Computed values

Compound; Functional; Remark; Result
corundum-structured Al₂O₃ (0001) with a Pd (111) overlayer; r2SCAN+rVV10 with HSE06 band edges; -; n-type barrier height 5.84 eV
rutile-type IrO₂ (100) on hexagonal MoTe₂ (0001); r2SCAN+rVV10; this method failed a lab check: work of separation; ideal work of separation 0.60 J/m2
largely disordered Ti₃Ba electrode on a-HfO₂, with 4.5 interfacial O atoms per nm²; DFT (r2SCAN); a learned potential made the glass; work function of the separated electrode 2.567 eV
film of IrSi on ZnTe (110); DFT (r2SCAN); -; specific interfacial energy 1.42 J/m2